orthorhombic Sr$_{4}$MgSi$_{2}$N$_{6}$ (space group Fddd) by r2SCAN meta-GGA → principal EFG component V$_{zz}$ at the Mg site 5.19 ×10²¹ V/m², (V$_{xx}$ − V$_{yy}$)/V$_{zz}$ at the Mg site 0.14, magnitude of the Mg quadrupole coupling constant 25.0 MHz, highest Mg NQR frequency 7.46 MHz, principal EFG component V$_{zz}$ at the Si site 2.99 ×10²¹ V/m², (V$_{xx}$ − V$_{yy}$)/V$_{zz}$ at the Si site 0.50
hexagonal Sc$_{3}$PtCu$_{2}$In$_{3}$ (space group P$\bar{6}$2m) by r2SCAN meta-GGA → principal EFG component V$_{zz}$ at the Sc site 0.47 ×10²¹ V/m², (V$_{xx}$ − V$_{yy}$)/V$_{zz}$ at the Sc site 0.18, magnitude of the Sc quadrupole coupling constant 2.49 MHz, highest Sc NQR frequency 0.532 MHz, principal EFG component V$_{zz}$ at the Cu site 3.91 ×10²¹ V/m², (V$_{xx}$ − V$_{yy}$)/V$_{zz}$ at the Cu site 0.00